Simulation summary

Calculations on MgHf2C (R-3m) with DFT-r2SCAN (remark: doubtful) yield a ħω_p,ab of 4.014 eV.

With DFT (LDA), we obtain for Tl2At3 (I41/amd) (remark: doubtful: the k-mesh, or the interpolation on it, may be too coarse) a density of electronic states g(E) within roughly 0.2 eV on either side of the Fermi level of 0.136 states/eV per atom.

Calculations on InGa4P2As3 (R3m) ((0001) in-plane biaxial strain of +1.2%) with DFT-r2SCAN (remark: without LO-TO splitting) yield a top zone-centre optical mode of 370 cm-1.

Calculations on NbW (Fd-3m) (-3% [001] uniaxial strain) with DFT-PBEsol yield a lowest Γ-point phonon frequency excluding acoustic modes (imaginary reported as negative) of 171.0 cm-1.

With r²SCAN0+SOC, we obtain for Rb2WO2F4 (C2/m) a theoretical electronic band gap of 5.32 eV.

With HSE12+SOC, we obtain for TaVN2 (Pmma) a density of electronic states g(E) within roughly 0.2 eV on either side of the Fermi level of 0.144 states/eV per atom.

With HSE12s+SOC, we obtain for Sc3PtGa2Al3 (P-62m) a theoretical electronic band gap of 0.00 eV.

With DFT-PBEsol, we obtain for Ti3TaC2 (R-3m) a compression modulus of 172 GPa.

With DFT-HSE06, we obtain for IrNi5 (Cmmm) ((010) in-plane biaxial strain of -1.5%) (remark: doubtful: the cell isn't fully relaxed) a magnetic moment per atom of 0.91 μB per atom.

Calculations on Ir4S3OCl4 (P3m1) with rVV10 yield a lattice parameter a of 6.881 angstrom, a lattice constant c of 5.576 angstrom, a mass density of 7.428 g/cc and a mean nearest-neighbour distance of 2.315 angstrom.

With PBEsol+D3(BJ), we obtain for wurtzite AlN (P63mc) (remark: doubtful: it includes the strain energy of another functional's geometry) a formation energy of -1.56 eV per atom. As measured, it has a formation enthalpy of -318 kJ/mol (hexagonal, 298 K).

With MS-PBEl, we obtain for BaAgBi (P-6m2) (in the BaAgSb lattice) a density of electronic states g(E) within roughly 0.2 eV on either side of the Fermi level of 0.200 states/eV per atom and a Fermi-surface average of v_F of 2.523 10⁵ m/s.

Calculations on K2NiF4-type Sr2VO4 ((001) in-plane biaxial strain of +2%) with r²SCAN+SOC yield a magnetic moment per atom of 0.14 μB per atom.

With PET-OMat-S (machine-learned potential), we obtain for MgCdSSe (P63mc) (remark: without LO-TO splitting) a top zone-centre optical mode of 328 cm-1.

Calculations on VSn2S2Se4 (P3m1) with DFT-HSE06 (remark: doubtful: it includes the strain energy of another functional's geometry) yield a formation energy of -0.49 eV per atom.

With DFT-r2SCAN, we obtain for CsRb2SbF6 (R3) a cell volume per atom of 21.5 Å3/atom.